Simulation summary

[r2SCAN+D3(BJ)] C12Cl8N4Se2 [C2/m]: ΔE_f = 0.3 eV atom⁻¹